crystal  symmetry  system  functional  remark  result
BaRhIn₂  Cmcm  r2SCAN-relaxed structure, a < c < b  HSE06  -  product of bulk resistivity and electron mean free path for current along a, with constant mean free path 15.4 ×10⁻¹⁶ Ω m²; product of bulk resistivity and electron mean free path for current along b, with constant mean free path 32.1 ×10⁻¹⁶ Ω m²; ρ₀λ product along c (constant mean free path approximation) 18.7 ×10⁻¹⁶ Ω m²; constant-mean-free-path ρλ (harmonic mean over the three principal axes) 20.0 ×10⁻¹⁶ Ω m²
Mg/Ta co-doped rocksalt AlN with 25% Mg and 12.5% Ta on the cation sites  -  0 GPa, Al₃₀Mg₁₂Ta₆N₄₈ quasirandom supercell, single configuration  r2SCAN+rVV10  not checked against measurements  lattice constant a 4.169 Å
cubic yttrium sesquioxide  Ia-3  S_O  G0W0@r2SCAN + r2SCAN relaxation energies  an unsure finite-size correction; the host's gap may be too narrow; not converged with the cell's size; not checked against measurements  (6+/4+) transition level above the valence band 0.83 eV
pair of Ga₂Se₃ monolayers isostructural with α-In₂Se₃ and stacked as AbBcA (lower, fourfold side down) and BaCcB (upper, fourfold side up)  -  bottom-up stacking notation, uppercase anions  rev-vdW-DF2 with spin-orbit coupling  not checked against measurements  V_top − V_bottom (mean electrostatic potential at each layer's atoms) 52.1 mV
gaseous TaOCl  -  name: chlorooxotantalum  ωB97M-V//ωB97X-D3(BJ)  a ground state's spin is unsure; spin-contaminated; lacks the spin-orbit correction  cation relaxation energy (E_relaxed − E_neutral geometry) -0.16 eV; energy change of the anion on relaxation from the neutral geometry -0.16 eV
t-HfO₂:Y (P42/nmc) with 18.8% Y on the cation sublattice and 4.69% charge-compensating V_O on the O sublattice  -  0 GPa, Hf₂₆Y₆O₆₁ quasirandom supercell, single configuration  PBEsol  the same calculation in r2SCAN+rVV10 missed its lab check; the polar phase is strongly distorted; the tetragonal cell is distorted, and is tetragonal only on average; nearer to cubic than to tetragonal  relative energy (polar Pca2_1 phase = 0) -47.5 meV per formula unit
Cp overlayer on the mixed N/Ti-terminated (100) face of TiN  -  cell cross-section 1.34 nm^2  rev-vdW-DF2  -  work function of the adsorbate-covered surface at 3.0 per nm² 4.40 eV; mean atoms-in-molecules (Bader) net charge per adsorbate at 3.0 per square nanometre -0.54 e; work function of the adsorbate-covered surface at 3.7 per nm² 4.62 eV; mean atoms-in-molecules (Bader) net charge per adsorbate at 3.7 per square nanometre -0.51 e; work function of the adsorbate-covered surface at 4.5 per nm² 4.89 eV; mean atoms-in-molecules (Bader) net charge per adsorbate at 4.5 per square nanometre -0.47 e
aqueous Ti(OH)₃-OTi(OH)₃ + HF₂⁻ reaction (Ti–O cleavage, TiO₂ cluster model)  -  1 M etchant, 3 more waters treated explicitly, bond from the metal to the incoming group forms first  ωB97M-V/SMD//B3LYP-D4  this method missed its lab check; the metal has fewer neighbors than in many solids, so may react far more easily than its film; the metal may hold too few waters; ωB97M-V's barriers on metals are below measured ones; forms with a further bridge, which can be much lower, were left out  maximum Gibbs energy rise from the reactants or any minimum to a later transition state at 25 °C 50.0 kJ/mol; base-10 logarithm of the per-bond Eyring rate in s⁻¹ at 25 °C and an etchant concentration of 1 mol L⁻¹ 4.0